First-principles data

crystal & symmetry & case & functional & anharmonic fundamental wavenumber (along this mode alone) [cm-1] & anharmonic first-overtone wavenumber [cm-1] & anharmonic fundamental wavenumber (with D in place of H) [cm-1] & anharmonic H/D wavenumber ratio & anharmonic change of the wavenumber (from the harmonic one) [%] \\
\hline
h-BN & P6_3/mmc, no. 194 & C–H complex (C_B–H_i), at the measured lattice, charge 0, C3v symmetry, local vibrational mode: the only one, mainly a stretch of C-H & r²SCAN & 2988 & 5861 & 2216 & 1.348 & -3.8 \\